Calculations on iPrOH adsorbed on bare Co(0001) (coverage 1.19 × 10¹⁴ cm⁻², molecular state) with vdW-DF2 yield a shortest bond from adsorbate O to surface Co of 2.30 Å.